Calculated properties

an O vacancy near the interface of orthorhombic Hf0.5Zr0.5O2(100) on amorphous SiO2, 1.8 Å into the orthorhombic Hf0.5Zr0.5O2 from interface 1, at a site bonded to 2 Hf + 1 Zr
functional: HSE06
remark: one site in one model; shallow levels aren't counted; the defect moves or rebonds away from this site
most stable charge state for E$_{F}$ at the valence band maximum of orthorhombic Hf$_{0.5}$Zr$_{0.5}$O$_{2}$: 2 e
stable charge state with the Fermi level at the CBM of orthorhombic Hf$_{0.5}$Zr$_{0.5}$O$_{2}$: -2 e